Relaxed structures from a DFT study of an O vacancy near the interface of Hf0.5Zr0.5O2/SiO2 on Si(001)

They can include metastable forms and reference structures, such as a clean host or a free molecule. Learned potentials proposed many of the starting structures, and made any amorphous part.

A periodic cell (H4Hf17O129Si122Zr16), relaxed in HSE06:
288
Lattice="10.8885 0 0 0 10.8885 0 1.0861 -0.355 38.0228" pbc="T T T"
O 2.883 2.708 0.18
O 8.352 8.098 0.237
Si 4.057 3.837 0.307
Si 9.49 9.256 0.28
Si 1.62 1.715 0.442
Si 2.037 7.05 0.389
Si 7.231 6.962 0.524
Si 4.139 9.384 0.462
Si 7.535 1.79 0.595
Si 9.206 3.566 0.647
Si 0.277 8.144 1.567
Si 2.858 0.046 1.654
Si 8.515 0.009 1.734
Si 5.703 2.776 1.685
Si 3.057 5.455 1.735
Si 8.338 5.378 1.833
Si 5.669 8.185 1.78
Si 0.134 2.752 1.882
Si 4.306 1.373 3.013
Si 9.822 6.789 3.026
Si 1.563 9.522 3.034
Si 1.597 4.151 3.096
Si 7.073 9.565 3.079
Si 9.817 1.282 3.22
Si 6.959 4.096 3.194
Si 4.375 6.789 3.156
Si 5.671 0.023 4.416
Si 2.967 2.738 4.41
Si 2.952 8.182 4.418
Si 8.447 8.163 4.402
Si 8.389 2.699 4.47
Si 0.255 5.485 4.469
Si 0.293 10.832 4.528
Si 5.681 5.461 4.572
Si 1.648 1.369 5.823
Si 7.025 1.357 5.818
Si 4.291 4.075 5.844
Si 9.777 4.086 5.806
Si 1.611 6.838 5.817
Si 7.101 6.833 5.839
Si 4.329 9.537 5.796
Si 9.777 9.493 5.835
Si 3 0.017 7.194
Si 8.408 -0.005 7.155
Si 0.261 2.729 7.17
Si 5.684 2.725 7.178
Si 8.441 5.447 7.198
Si 2.954 5.471 7.177
Si 0.253 8.155 7.201
Si 5.71 8.191 7.176
Si 9.765 1.362 8.516
Si 1.608 4.115 8.539
Si 7.048 4.081 8.536
Si 4.346 6.808 8.533
Si 1.623 9.524 8.535
Si 4.366 1.373 8.567
Si 9.795 6.803 8.58
Si 7.077 9.544 8.552
Si 5.748 0.024 9.923
Si 11.111 -0.022 9.861
Si 8.4 2.712 9.895
Si 3.014 2.789 9.879
Si 5.704 5.447 9.904
Si 11.149 5.446 9.939
Si 3.009 8.184 9.9
Si 8.419 8.171 9.925
Si 1.621 1.377 11.103
Si 7.082 1.371 11.339
Si 4.379 4.111 11.323
Si 9.727 4.091 11.253
Si 1.65 6.825 11.268
Si 7.044 6.809 11.28
Si 4.416 9.526 11.257
Si 9.765 9.536 11.303
Si 3.03 0.094 12.44
Si 11.123 2.656 12.458
Si 11.174 8.182 12.621
Si 8.393 -0.036 12.73
Si 5.743 2.749 12.724
Si 3.039 5.527 12.662
Si 8.382 5.46 12.657
Si 5.744 8.168 12.703
Si 1.592 4.041 13.732
Si 1.737 9.618 13.786
Si 4.337 1.323 13.972
Si 9.855 1.326 13.953
Si 9.801 6.826 13.982
Si 7.054 4.133 14.147
Si 4.328 6.906 14.147
Si 7.079 9.488 14.199
Si 2.686 2.538 15.109
Si 11.007 5.178 15.098
Si 0.632 0.203 15.198
Si 8.807 2.956 15.234
Si 3.356 8.792 15.255
Si 5.168 10.412 15.267
Si 5.917 5.793 15.492
Si 8.334 7.874 15.524
O 1.629 1.415 15.651
O 9.921 4.077 15.707
O 7.156 6.798 15.812
H 0.925 5.786 16.178
O 3.114 3.387 16.433
O 8.329 2.152 16.582
O 11.269 10.261 16.593
H 5.438 -0.048 16.669
O 2.586 8.706 16.732
O 5.263 5.576 16.978
O 8.995 8.118 17.022
Si 1.363 9.393 17.565
O 6.684 3.693 17.814
Si 7.977 2.754 18.038
Si 2.699 3.417 17.995
O 10.127 5.926 17.988
O 1.189 4.041 18.18
Si 9.901 7.512 18.236
O 11.334 8.251 18.245
Si 5.491 4.678 18.322
O 2.738 1.915 18.562
O 9.338 3.485 18.574
O 3.963 4.179 18.692
Si 10.601 4.535 18.687
O 1.998 10.3 18.741
O 7.425 1.647 19.054
Si 2.106 0.815 19.541
O 9.197 7.706 19.708
O 0.614 1.364 19.903
O 6.69 10.151 19.964
Si 7.557 0.603 20.273
O 10.714 4.839 20.262
O 9.165 0.338 20.353
Si 6.171 5.381 20.476
O 5.78 6.954 20.483
O 2.972 0.638 20.882
Si 10.392 1.119 21.026
Hf 5.834 8.826 21.14
O 7.633 5.192 21.245
Si 9.159 7.943 21.306
O 5.194 4.455 21.436
O 7.133 1.202 21.7
O 3.028 5.844 21.719
O 9.944 2.486 21.848
Zr 9.666 4.544 21.835
O 7.606 8.199 21.88
O 9.998 9.128 21.883
O 4.034 8.324 21.995
O 1.416 7.857 22.117
O 2.847 3.207 22.174
Si 3.795 4.497 22.195
O 11.041 0.386 22.317
O 9.492 6.645 22.27
Si 2.858 7.287 22.405
O 5.319 10.328 22.58
Hf 3.135 1.087 22.798
O 11.214 4.757 23.145
Zr 11.477 9.338 23.189
Zr 7.525 6.53 23.306
O 2.513 10.048 23.334
Hf 6.524 0.842 23.56
O 4.873 1.983 23.61
O 1.572 1.878 23.739
Hf 10.404 1.623 23.942
O 3.779 4.684 23.858
O 8.804 4.826 23.939
O 6.41 4.959 23.898
O 5.785 7.506 23.943
O 8.375 1.98 24.044
O 3.189 7.278 24.068
Zr 4.376 9.209 24.093
Hf 1.821 3.866 24.209
Zr 10.359 6.07 24.701
O 11.37 7.891 24.706
O 10.591 -0.171 24.771
O 8.58 7.386 24.781
O 6.216 10.117 24.898
Hf 4.992 5.921 25.04
O 3.702 0.354 25.113
Zr 7.465 3.589 25.075
O 10.97 3.083 25.302
O 1.312 5.528 25.43
O 6.532 1.66 25.568
Zr 4.495 2.2 25.783
O 2.673 3.05 25.928
O 5.536 4.02 26.003
Hf 2.084 7.349 26.027
O 3.662 8.78 26.04
O 6.622 6.29 26.387
O 3.681 6.053 26.539
O 8.601 9.744 26.541
O 9.738 6.023 26.6
Hf 8.253 7.566 26.813
Hf 10.501 10.463 26.827
Zr 6.807 10.635 26.775
O 1.445 0.791 26.909
O 1.231 9.14 26.913
O 7.941 3.75 26.971
Zr 3 10.467 26.951
O 9.915 1.481 27.126
Hf 0.897 2.726 27.2
O 4.67 0.89 27.404
O 6.495 8.819 27.621
Zr 6.45 4.92 27.952
O 1.834 6.881 28.084
O 9.925 7.918 28.081
O 7.244 1.135 28.218
O 10.353 3.934 28.244
O 2.213 3.778 28.376
Hf 8.839 2.513 28.456
O 4.878 3.656 28.534
Zr 3.302 5.499 28.543
O 7.994 6.172 28.579
Hf 9.931 5.879 28.786
O 5.159 6.414 28.897
O 2.747 9.695 28.931
O 10.585 10.338 28.915
Zr 11.669 8.52 29.035
Zr 5.58 1.87 29.271
O 0.895 1.875 29.437
O 7.267 3.463 29.483
Hf 5.749 8.342 29.457
O 5.372 10.467 29.712
O 3.708 1.497 29.968
O 11.027 6.943 30.178
O 9.228 1.865 30.334
Hf 2.343 2.974 30.268
O 2.864 5.108 30.433
O 7.35 8.214 30.462
Zr 10.863 0.493 30.649
Hf 3.568 10.355 30.584
O 9.533 4.645 30.828
O 4.397 8.478 30.971
O 0.884 9.361 30.95
O 5.834 2.491 31.335
Zr 7.901 3.25 31.486
O 1.944 0.849 31.687
O 1.052 3.685 31.731
Si 10.574 4.495 32.042
Si 7.704 8.425 32.021
O 3.505 3.393 32.13
O 7.074 4.944 32.189
Hf 11.153 7.865 32.216
O 2.395 7.216 32.34
O 9.167 7.871 32.272
O 9.876 0.119 32.368
O 7.465 9.972 32.399
Zr 2.507 5.188 32.55
Si 4.817 2.602 32.605
O 7.814 1.723 32.725
O 11.226 5.818 32.685
O 3.209 9.846 32.772
O 6.514 7.612 32.861
Si 8.408 0.26 33.019
O 4.24 1.131 32.991
Hf 4.059 7.962 33.035
Si 2.737 0.478 33.077
O 4.745 5.971 33.054
O 9.795 3.597 33.179
Si 6.39 5.963 33.205
O 5.42 3.312 33.943
O 11.185 8.703 34.017
O 1.927 0.782 34.407
O 2.441 5.239 34.506
O 8.262 0.078 34.641
O 7.2 5.857 34.616
Si 10.006 3.441 34.833
O 3.421 7.65 34.899
O 11.526 2.882 35.194
O 3.495 2.53 35.442
O 8.816 2.506 35.354
O 9.642 4.908 35.394
O 9.273 7.462 35.354
Si 5.119 2.792 35.474
Si 2.461 6.489 35.534
Si 10.765 8.141 35.459
O 6.219 1.58 35.615
Si 1.968 1.941 35.551
Si 8.498 6.061 35.585
Si 7.829 1.252 35.662
O 11.843 6.998 35.833
O 5.449 3.79 36.723
O 10.818 9.22 36.705
O 1.896 1.25 37.016
O 2.904 5.927 36.995
O 7.888 6.001 37.089
O 8.172 0.806 37.167
H 10.767 3.633 37.338
H 5.877 9.606 37.279
O 4.144 7.9 38.003

A periodic cell (H4Hf17O129Si122Zr16, charge +1, net moment 1 μB), relaxed in HSE06:
288
Lattice="10.8885 0 0 0 10.8885 0 1.0861 -0.355 38.0228" pbc="T T T"
O 2.868 2.744 0.172
O 8.335 8.132 0.234
Si 4.048 3.865 0.292
Si 9.483 9.279 0.276
Si 1.612 1.74 0.43
Si 2.03 7.071 0.378
Si 4.124 9.413 0.437
Si 7.226 6.982 0.513
Si 7.532 1.816 0.578
Si 9.2 3.596 0.625
Si 2.852 0.077 1.638
Si 0.268 8.168 1.555
Si 8.509 0.041 1.725
Si 5.696 2.804 1.662
Si 3.052 5.485 1.725
Si 8.335 5.406 1.82
Si 5.656 8.216 1.753
Si 0.125 2.786 1.864
Si 4.295 1.41 2.993
Si 9.809 6.824 3.014
Si 1.549 9.56 3.014
Si 1.583 4.188 3.081
Si 4.362 6.832 3.138
Si 7.056 9.601 3.058
Si 9.803 1.323 3.206
Si 6.944 4.131 3.17
Si 5.656 0.063 4.397
Si 8.372 2.742 4.45
Si 2.956 2.777 4.392
Si 2.937 8.225 4.397
Si 8.43 8.202 4.383
Si 0.282 -0.015 4.508
Si 0.241 5.525 4.456
Si 5.67 5.504 4.545
Si 1.631 1.415 5.804
Si 7.004 1.406 5.796
Si 4.279 4.127 5.818
Si 9.754 4.132 5.788
Si 1.591 6.89 5.797
Si 7.08 6.876 5.818
Si 9.758 9.54 5.809
Si 4.307 9.584 5.775
Si 8.392 0.049 7.125
Si 0.239 2.777 7.146
Si 2.937 5.523 7.146
Si 5.686 8.238 7.149
Si 2.979 0.065 7.177
Si 5.669 2.782 7.157
Si 8.418 5.497 7.18
Si 0.233 8.211 7.181
Si 4.336 1.441 8.539
Si 9.747 1.41 8.495
Si 7.035 4.131 8.527
Si 1.583 4.176 8.502
Si 4.313 6.865 8.507
Si 1.592 9.586 8.525
Si 7.053 9.604 8.508
Si 9.768 6.864 8.552
Si 11.085 0.043 9.865
Si 5.731 0.096 9.87
Si 2.965 2.845 9.851
Si 8.402 2.763 9.885
Si 5.669 5.503 9.872
Si 11.129 5.509 9.902
Si 2.972 8.237 9.881
Si 8.399 8.25 9.885
Si 1.575 1.461 11.12
Si 9.751 4.142 11.235
Si 7.014 6.889 11.209
Si 4.379 9.621 11.19
Si 7.074 1.409 11.306
Si 4.321 4.169 11.28
Si 1.593 6.89 11.256
Si 9.731 9.601 11.3
Si 2.994 0.159 12.416
Si 11.117 2.735 12.542
Si 8.38 5.544 12.545
Si 5.705 2.795 12.633
Si 2.977 5.58 12.632
Si 5.712 8.277 12.598
Si 11.125 8.25 12.633
Si 8.378 0.031 12.748
Si 1.683 9.722 13.785
Si 4.359 1.354 13.932
Si 1.592 4.131 13.856
Si 9.797 1.418 14.031
Si 7.033 4.215 13.959
Si 9.725 6.867 13.963
Si 4.265 7.048 13.99
Si 7.02 9.528 14.159
Si 2.763 2.557 15.126
Si 10.896 5.238 15.148
Si 0.622 0.318 15.238
Si 8.644 3.06 15.235
Si 5.837 5.85 15.196
Si 3.292 8.855 15.233
Si 5.132 10.444 15.261
Si 8.193 7.875 15.478
O 1.663 1.513 15.729
O 9.785 4.145 15.742
O 7.002 6.8 15.832
H 0.759 5.887 16.242
O 7.888 2.365 16.52
O 4.931 5.342 16.487
O 11.255 10.35 16.61
H 5.41 0.005 16.656
O 3.329 3.23 16.664
O 2.507 8.7 16.696
O 8.873 8.187 16.943
Si 4.639 4.159 17.49
Si 1.304 9.402 17.555
Si 7.541 2.803 18.04
O 6.037 3.534 17.956
O 0.796 3.908 17.967
O 9.936 5.995 17.982
Si 2.31 3.396 18.123
Si 9.747 7.595 18.184
O 11.21 8.283 18.181
O 8.861 3.665 18.477
O 3.502 4.416 18.638
Si 10.245 4.537 18.607
O 2.517 1.965 18.748
O 1.986 10.276 18.728
O 7.262 1.577 19.02
Si 1.981 0.718 19.647
O 8.986 7.853 19.606
O 11.345 1.159 19.968
O 6.564 10.13 20.106
O 10.595 4.683 20.156
Si 7.374 0.641 20.349
O 8.975 0.379 20.54
O 2.88 0.567 20.95
Si 10.292 1.039 21.167
Si 9.189 8.039 21.206
O 7.817 4.32 21.349
O 5.133 4.15 21.388
O 6.418 6.607 21.393
Hf 5.927 8.8 21.416
O 10.366 8.984 21.588
O 6.906 1.332 21.712
Si 6.444 5.023 21.734
O 3.109 5.756 21.651
O 4.078 8.18 21.655
Zr 9.765 4.498 21.905
O 10.07 2.446 21.999
O 9.308 6.618 22.025
O 7.862 8.585 22.083
O 2.747 3.124 22.197
Si 3.737 4.37 22.17
O 1.509 7.714 22.193
Si 2.987 7.215 22.339
O 10.94 0.265 22.438
O 5.288 10.312 22.659
Hf 3.158 1.017 22.871
O 11.301 4.795 23.241
Zr 0.672 9.223 23.186
O 6.439 5.115 23.429
O 2.574 9.951 23.367
Zr 7.704 6.883 23.459
Hf 6.534 0.967 23.641
O 4.772 1.958 23.735
O 1.61 1.772 23.842
O 3.795 4.646 23.812
O 5.88 7.698 23.947
O 8.835 5.009 23.967
O 3.389 7.257 24.007
Hf 10.467 1.498 24.077
O 8.466 1.866 24.106
Hf 1.867 3.782 24.271
Zr 4.429 9.291 24.278
O 11.529 7.788 24.733
O 10.683 10.568 24.846
Zr 7.555 3.572 24.91
Hf 5.022 5.942 24.905
Zr 10.476 5.995 24.861
O 8.87 7.572 24.872
O 6.259 10.149 24.945
O 3.736 0.286 25.221
O 11.009 3.087 25.343
O 1.437 5.455 25.553
O 6.569 1.613 25.712
O 5.635 4.075 25.712
Zr 4.603 2.231 25.962
O 2.727 3 25.981
O 6.801 6.232 26.109
Hf 2.184 7.312 26.065
O 3.723 8.73 26.143
O 3.841 6.029 26.487
O 8.633 9.734 26.637
O 9.805 5.975 26.7
Zr 6.81 10.614 26.834
O 7.938 3.644 26.935
Hf 8.321 7.594 26.881
Hf 10.537 10.418 26.89
O 1.478 0.761 26.965
O 1.269 9.082 26.972
Zr 3.021 10.436 27.034
O 9.96 1.453 27.117
Hf 0.938 2.697 27.253
O 4.767 0.726 27.476
O 6.54 8.705 27.619
Zr 6.515 4.842 27.741
O 5.012 3.366 28.089
O 1.969 6.867 28.112
O 9.946 7.882 28.159
O 7.338 1.034 28.307
O 10.385 3.906 28.282
Hf 8.852 2.483 28.437
O 2.294 3.718 28.411
Zr 3.344 5.456 28.532
O 7.964 6.138 28.512
O 5.22 6.281 28.845
Hf 9.906 5.825 28.861
O 2.762 9.665 29.006
O 10.618 10.3 28.961
Zr 11.711 8.479 29.09
Zr 5.656 1.786 29.256
O 0.923 1.843 29.442
O 7.253 3.434 29.451
Hf 5.795 8.217 29.453
O 5.456 10.38 29.731
O 3.769 1.459 29.96
O 11.097 6.871 30.192
O 9.261 1.884 30.34
Hf 2.375 2.905 30.304
O 3.022 5.019 30.431
O 7.385 8.117 30.473
Hf 3.671 10.314 30.607
Zr 10.878 0.473 30.676
O 9.523 4.67 30.824
O 4.437 8.396 30.956
O 11.743 9.323 30.992
O 5.816 2.524 31.31
Zr 7.894 3.232 31.461
O 1.975 0.833 31.685
O 1.053 3.707 31.68
Si 10.572 4.492 32.033
Si 7.72 8.38 32.03
O 3.466 3.318 32.198
O 7.099 4.929 32.189
O 2.414 7.178 32.331
O 9.182 7.828 32.294
Hf 11.166 7.834 32.254
O 9.873 0.122 32.381
O 7.481 9.933 32.373
Zr 2.516 5.157 32.55
Si 4.829 2.574 32.608
O 7.777 1.691 32.686
O 11.23 5.789 32.716
O 3.245 9.811 32.752
O 6.521 7.585 32.876
Si 8.392 0.242 33.006
O 4.293 1.077 32.968
Hf 4.085 7.918 33.032
Si 2.776 0.447 33.069
O 9.799 3.567 33.149
O 4.76 5.93 33.059
Si 6.405 5.931 33.212
O 5.439 3.292 33.937
O 11.205 8.701 34.029
O 1.967 0.752 34.399
O 2.451 5.223 34.502
O 8.229 0.063 34.626
O 7.214 5.83 34.622
Si 10.01 3.418 34.807
O 3.434 7.63 34.89
O 11.531 2.854 35.161
O 8.816 2.487 35.322
O 3.501 2.523 35.427
O 9.655 4.886 35.373
O 9.291 7.445 35.353
Si 1.979 1.926 35.531
Si 5.123 2.791 35.471
Si 2.471 6.475 35.53
Si 10.776 8.134 35.468
O 6.216 1.578 35.631
Si 8.517 6.042 35.58
Si 7.823 1.243 35.652
O 11.856 6.992 35.837
O 5.444 3.807 36.708
O 10.824 9.224 36.7
O 1.895 1.254 37.004
O 2.914 5.924 36.994
O 7.909 5.992 37.085
O 8.184 0.808 37.156
H 10.764 3.664 37.317
H 5.856 9.634 37.251
O 4.124 7.93 37.988
